First-principles data

When the gas-phase reaction Ni(MeCp)(allyl) → Ni(MeCp) + allyl is calculated with PBE0-D3(BJ), the shortest Ni–C bond distance to the departing ligand in the reactant is 1.918 Å, the max. Ni-C bond length, leaving ligand in reactant is 1.977 Å, the sum of Wiberg-Mayer bond orders to the leaving ligand is 1.34, the total Bader charge of the departing ligand in the reactant complex is -0.23 e and the D$_{e}$ to unrelaxed fragments is 362 kJ mol⁻¹.